DFT results

Calculations on ordered Ga0.75Al0.25As [Cm, monoclinic] (-0.5% isotropic strain within the (001) plane) with HSE06@PBE yield a calculated VBM–CBM gap of 1.52 eV. As measured, Ga0.75Al0.25As (alloy, F-43m) has a band gap of 1.81 eV (film, 300 K, direct, reflectivity).
With DFT (PBE), we obtain for OsRuAs4 [P2/m, monoclinic] a minimum first-shell coordination distance d_min of As of 2.463 Å and a maximum first-shell bond length around arsenic of 2.520 Å.